Calculated properties

Calculations on the H–B complex (Hᵢ–B_Si) in beta-Si₃N₄ (charge -1, spin 1/2, about C1 symmetry, nucleus: N with 3 Si at 1.73 to 1.76 Å, 2.46 Å from the atom with the most spin) with r2SCAN on HSE06 geometries (remark: this charge is never the stable one) yield a quadrupolar coupling constant C_Q for nitrogen-14 of -2.27 MHz and a spin density integrated over the atom's Voronoi cell of 0.043 electrons.